Crystal; System; Theory; Remark; Result
tetragonal perovskite TiBaO₃; Ga_Ti center; HSE; the perfect host is probably unstable at 0 K; "distance from the Ga atom to its nearest neighbour, O (charge +1) 1.85 Å; displacement of the Ga atom from the lattice site (charge +1) 0.49 Å; distance from the Ga atom to its nearest neighbour, O (charge -1) 1.95 Å; displacement of the Ga atom from the lattice site (charge -1) 0.01 Å"
macedonite (TiPbO₃); Ga_Ti center; r²SCAN; -; "distance from the Ga atom to its nearest neighbour, O (charge -1) 1.85 Å; displacement of the Ga atom from the lattice site (charge -1) 0.08 Å"